RPBE//rev-vdW-DF2 gives the reaction cyclo[C(C(CH)(CH3))CHCHC(CH3)(O)CHCH]* + O* → cyclo[C(C(CH)(CH3))CCHC(CH3)(O)CHCH]* + OH* on Ru(10-11) (remark: not checked against measurements) a reaction energy E<sub>rxn</sub>, non-interacting separate adsorbates of 0.21 eV.
LC-ωPBE-D3(BJ)/SMD//B3LYP-D4 gives the aqueous cleavage of the Ge-Ge bond of Ge(GeH3)(OH)F-GeH3 (a cluster model of germanium) by HF (3 further explicit waters, etchant at 1 mol/L, associative path) (remark: this method missed its lab check; in ωB97M-V/SMD it lies below a neighboring minimum, so is no barrier from that side) a Gibbs free energy difference ΔG at 25 °C of transition state 1 (Ge-F formation accompanied by H transfer) with respect to the sum of the isolated reactants of 30.4 kJ mol⁻¹ and a relative Gibbs energy of the third transition state (hydrogen transfer, 25 °C, separated reactants = 0) of 137.1 kJ mol⁻¹.
DFT-HSE06 gives interstitial O at the interfaces of SiO<sub>2</sub> with both polar surfaces of 4H-SiC (0.6 Å into the amorphous SiO2 from interface 2, the C face, (000-1), of 4H-SiC against SiO2, bonded to 1 C + 2 Si at charge +2, bonded to 2 Si at charge -2) (remark: one site in one model; a metastable level; its depth differs with its charge; this method missed its lab check) an ε(+2/+1) − E<sub>VBM</sub>, 4H-SiC of 0.57 eV, an E<sub>CBM</sub> − ε(+2/+1) in 4H-SiC of 2.56 eV, an ε(+2/+1) − E<sub>VBM</sub>, a-SiO<sub>2</sub> of 2.89 eV and a trap depth below the conduction band of amorphous SiO<sub>2</sub>, +2/+1 transition of 4.58 eV.
HSE06 on r2SCAN geometries predicts that cubic SrTiO3 (Pm-3m) with Y on 6.25% of the Sr sites (1.0×10²¹ cm⁻³) (periodic array of neutral dopants, at the undoped r2SCAN lattice, no spin-orbit coupling) (remark: this method missed its lab check; forms that distort the whole host were lower) has an optical mass for the same number of electrons added to the frozen bands of the undoped host of 0.692 m₀ and an unscreened Drude plasma frequency of the pure host with equivalent rigid-band electron doping of 1.45 eV.
rev-vdW-DF2//r2SCAN+rVV10 predicts that CoCp(CO)2 adsorbed on bare bixbyite In2O3(111) (coverage 0.56 per nm², intact) (remark: not checked against measurements) has an adsorbate binding energy E<sub>b</sub> (more negative = stronger binding) of -0.98 eV.
HSE06 on r2SCAN geometries predicts that an interstitial Sn atom in porous organosilicate glass (SiCOH) with two methyls per three Si atoms (+2 charge state, Fermi level at the middle of the gap, averaged over supercells using the most stable site in each) (remark: not checked against measurements; the glass is a bond-switching model) has a solution energy with a gas-phase Sn atom as reference of 0.37 eV.
PBEsol on rescaled r2SCAN geometries predicts that the I–vacancy complex in Mo (Im-3m, no. 229) (equilibrium vacancies, 1 bar I2, compound formation excluded) (remark: not checked against measurements) has a log₁₀ solubility of I (I/host atomic ratio) at 100 °C of -42.4, a log₁₀ solubility of I (I/host atomic ratio) at 400 °C of -25.7 and a log₁₀ solubility of I (I/host atomic ratio) at 800 °C of -17.8.
r2SCAN on r2SCAN+rVV10 geometries gives a free-standing (001) slab of polar orthorhombic (Pca21) ZrO<sub>2</sub> with 6 cation layers (polar axis [001], (1×2) surface cell of 53 Å² with 2 × (OH⁻ adsorbed on the P+ surface, H⁺ on the P− surface) and 2 Dy_Zr + 1 V_O, dopants at the slab center) (remark: not checked against measurements; the doped film is only metastable; includes a rearrangement of a face) a solution energy per dysprosium atom from bixbyite Dy<sub>2</sub>O<sub>3</sub>, releasing monoclinic ZrO<sub>2</sub> of -0.103 eV per Dy.
transition-state theory on HSE06//r2SCAN+rVV10 with r2SCAN+rVV10's prefactor predicts that one silver atom adsorbed on a 1T-phase PtS<sub>2</sub> monolayer (remark: the same calculation in r2SCAN+rVV10 missed its lab check on barriers; the program warned about an electronic state; may depend on the cell and k-mesh) has a single-path hopping rate in the most favourable direction at 25 °C of 8.6e+08 s⁻¹, a single-path hopping rate in the most favourable direction at 100 °C of 3.8e+09 s⁻¹, a single-path hopping rate in the most favourable direction at 250 °C of 2.1e+10 s⁻¹ and a single-path hopping rate in the most favourable direction at 400 °C of 5.4e+10 s⁻¹.
DFT-HSE06 predicts that oxygen vacancy near the HfO<sub>2</sub>/GaN(0001) interface (a-HfO<sub>2</sub>/GaN(000-1) N-face, interface 2, 4.7 Å into the a-HfO<sub>2</sub>, site bonded to 3 Hf) (remark: one site in one model) has a net spin moment of the cell at charge +1 of 1 Bohr magnetons, a shortest Hf···Hf separation across the vacancy, charge state +1 of 3.58 Å and a maximum Hirshfeld spin moment on a single atom (Hf), charge state +1 of 0.25 Bohr magnetons.
DFT-r2SCAN predicts that a Ga atom (bonded to 4 O at 1.82 to 1.88 Å) in amorphous In-Ga-Zn-O (In:Ga:Zn = 2:1:3) (undefected host, quenched structure no. 7) (remark: such values missed their lab check; a learned potential made the glass) has a NQCC C_Q for Ga-71 of -6.4 MHz and an EFG asymmetry parameter η of 0.53.
rev-vdW-DF2 + harmonic transition-state theory gives P in-diffusion at Si-terminated tetragonal MoSi<sub>2</sub>(112) (P coverage 1.2 atoms/nm², from the most stable surface site to the most stable subsurface site up to 2.15 Å deep) (remark: not checked against measurements; the saddle leads to a state with a displaced host atom) a log10 k (k in s⁻¹) at 200 °C of -33.5, a log10 k (k in s⁻¹) at 300 °C of -25.4 and a log10 k (k in s⁻¹) at 400 °C of -19.8.
PBE0-D3(BJ)/SMD//B3LYP-D4 predicts that nucleophilic cleavage of the Si–Br bond in Si(SiH<sub>3</sub>)<sub>3</sub>–Br (a cluster model for Si following a halogen etch) by the F⁻ anion in aqueous media (1 M etchant, no further explicit water, direct path not via an adduct) (remark: this method missed its lab check; rough, as its top isn't a saddle; with so few waters the barrier may be far off) has a Gibbs free energy barrier at 25 °C (largest rise from the reactants or any preceding minimum) of 22.9 kJ mol⁻¹ and a log10 of the Eyring rate constant per bond (s⁻¹) at 25 °C and 1 M etchant of 8.8.
r2SCAN + T-matrix predicts that Be incorporated on the Zn sublattice in ZnInGaO<sub>4</sub> (R3m, no. 160) (ordered structure, neutral charge state) (remark: not checked against measurements; the real, disordered material conducts heat much less well) has a ν<sub>res</sub>, lowest resonant scattering frequency of phonons, sharp or broad, from phase shifts of 3.0 THz.
DFT-r2SCAN predicts that the Mo interstitial in monoclinic ZrO<sub>2</sub> (P2<sub>1</sub>/c, no. 14) (remark: the spin is unsure; a lower state may be missing) has a number of unpaired spins in charge state -1 of 1.
DFT-r2SCAN gives O interstitial (O_i) near the interface, m-HfO<sub>2</sub>(001) on a-SiO<sub>2</sub> (within amorphous SiO<sub>2</sub>, 0.1 Å off interface 2, attached to 2 Si in charge state q = 0, to 2 Si in charge state q = -2) (remark: one site in one model; a metastable level in HSE06; the defect moves or rebonds away from this site; its depth differs with its charge; the same calculation in HSE06 missed its lab check) a height of the 0/-1 charge-state transition level above the valence band maximum of monoclinic HfO<sub>2</sub> of 1.36 eV.
r2SCAN-D4/SMD//B3LYP-D4 predicts that the aqueous cleavage of the Si-Si bond of Si(SiH3)(OH)2-SiH3 (a cluster model of silicon) by HF2⁻ (2 further explicit waters, etchant at 1 mol/L, associative path) (remark: this method missed its lab check) has a free energy of the pre-reaction complex with respect to the isolated reactants at 25 °C of 4.7 kJ mol⁻¹, a ΔG<sub>TS1</sub> vs. isolated reactants (Si–F bond making plus 2 H transfers, T = 25 °C) of 41.5 kJ mol⁻¹, a ΔG of the first intermediate (adduct) vs. separated reactants at 25 °C of 26.5 kJ mol⁻¹, a free energy of the second transition state (Si–Si bond breaking) with respect to the isolated reactants at 25 °C of 52.1 kJ mol⁻¹, a Gibbs energy of the 2nd intermediate with respect to the infinitely separated reactants at 25 °C (bond ruptured, new group attached to the centre) of 27.1 kJ mol⁻¹ and a ΔG of the product complex vs. separated reactants (25 °C) of -109.6 kJ mol⁻¹.
DFT-r2SCAN gives an O atom (bonded to 1 In and 3 Zn; 3.97 Å from the defect) at an O vacancy with one H 3.8 Å away (charge -1; as H on metal; the missing O was bonded to 1 In, 1 Ga and 2 Zn; the metals nearest to the vacant site are Zn at 1.6 Å, In at 1.6 Å, Zn at 2.1 Å, Zn at 2.4 Å and Ga at 2.9 Å) in amorphous In-Ga-Zn-O (In:Ga:Zn = 1:1:4) (remark: not checked against measurements; a learned potential made the glass; it may ionize in a larger cell; metals trap two of the electrons, and in HSE06 such forms are almost never as stable as charge +1; without the cell's charged background, about 0.2 eV higher per unit of positive charge; with the core hole its sign may differ) an initial-state ΔBE(O 1s) vs. the O mean in the defect-free film of -0.38 eV and a defect-induced initial-state shift in the O 1s binding energy of the same atom of 0.02 eV.
r2SCAN on r2SCAN+rVV10 geometries predicts that a C atom (in C2H6In; bonded to 3 H and In) of reacted InMe3 (split into C2H6In (on Al and F) and CH3 (on Al)) on AlN(0001) with a 3:4 ratio of adsorbed F to top-layer Al (adsorbate coverage of 1.00 per nm²) (remark: the slab has an unscreened polarization field; other products may be lower) has a ground-state q<sub>Bader</sub>(C) of -0.39 e, a Bader charge on core-ionised C, counting the hole's positive charge of -1.21 e and a number of electrons gained by the adsorbate on core-hole formation from Bader analysis, which overestimates the charge transfer of 0.13.
G0W0@ωB97X-D3(BJ)//ωB97X-D3(BJ) gives gaseous Nb(NtBu)(OH) (name: (tert-butylimido)(hydroxo)niobium) (remark: not checked against measurements; a ground state's spin is unsure) a binding energy of occupied level 1, counted from the highest, with levels of like energy grouped of 6.8 eV, a binding energy of occupied level 2, counted from the highest, with levels of like energy grouped of 6.8 eV, a binding energy of occupied level 3, counted from the highest, with levels of like energy grouped of 9.1 eV, a binding energy of occupied level 4, counted from the highest, with levels of like energy grouped of 9.3 eV, a binding energy of occupied level 5, counted from the highest, with levels of like energy grouped of 11.6 eV and a binding energy of occupied level 6, counted from the highest, with levels of like energy grouped of 12.0 eV.
G0W0@ωB97X-D3(BJ)//ωB97X-D3(BJ) predicts that gaseous GaF3(NCMe) (name: (acetonitrile)trifluorogallium) (remark: not checked against measurements) has a binding energy of occupied level 2, counted from the highest, with levels of like energy grouped of 13.8 eV, a binding energy of occupied level 3, counted from the highest, with levels of like energy grouped of 14.6 eV, a binding energy of occupied level 4, counted from the highest, with levels of like energy grouped of 15.1 eV, a binding energy of occupied level 5, counted from the highest, with levels of like energy grouped of 15.8 eV, a binding energy of occupied level 6, counted from the highest, with levels of like energy grouped of 17.9 eV and a binding energy of occupied level 7, counted from the highest, with levels of like energy grouped of 18.1 eV.
r2SCAN+rVV10 gives a loss peak (mostly the O-H stretch of weakly hydrogen-bonded OH bonded to two Al) in the infrared difference spectrum (after less before, reacting groups only, field normal to the surface, 20 cm-1 line width) of the step O-SiMe3* + Al2Me6 → O-Al2Me5* + SiMe4 (earlier: SiMe3(NMe2) binds at O-H and loses NMe2 as HNMe2) on hydroxylated α-Al<sub>2</sub>O<sub>3</sub>(0001) slab bearing 15.3 bridging OH per square nanometer of surface (in-plane cell area of 1.4 nm²) (remark: not checked against measurements; the product may have lower forms) an integrated IR intensity of a single line as high as the loss peak, per cell of 58 km/mol.
r2SCAN+rVV10 predicts that a polar Pca2_1 Hf<sub>0.5</sub>Zr<sub>0.5</sub>O<sub>2</sub>(001) slab between the (110) faces of two molybdenum electrodes shorted together (8 cation planes thick, ordered alloy, bcc Mo strained to fit the film, abrupt single-domain model, polarization counted from cubic fluorite, with Mo in place of all the outermost cations and 1 O added for each outermost cation at its top interface, polarized away from the top interface, at the interface that the polarization points toward) (remark: not checked against measurements; the film became distorted at an interface; the film reconstructed here) has an O(film)–Mo(electrode) contacts per unit interface area of 11.4 per nm², a closest O(film)···Mo(electrode) contact of 2.10 Å, an average O–Mo contact length (O in the film, Mo in the electrode) of 2.17 Å, a Hf(film)–Mo(electrode) contacts per unit interface area of 13.9 per nm², a closest Hf(film)···Mo(electrode) contact of 2.80 Å and an average Hf–Mo contact length (Hf in the film, Mo in the electrode) of 3.32 Å.
r2SCAN-D4/SMD//B3LYP-D4 gives aqueous-phase scission of the gallium–phosphorus bond in Ga(OH)<sub>2</sub>(H<sub>2</sub>O)-PH<sub>2</sub> (a molecular model for GaP) by H<sub>3</sub>PO<sub>4</sub> (plus 4 explicit H2O, etchant conc. 1 M, route beginning with attachment of the incoming group to the metal) (remark: this method missed its lab check; in ωB97M-V/SMD it lies below a neighboring minimum, so is no barrier from that side; includes the metal's uptake of water; the metal may hold too few waters) a relative Gibbs energy of TS3 (Ga-P scission, 25 °C, separated reactants = 0) of -25.9 kJ mol⁻¹.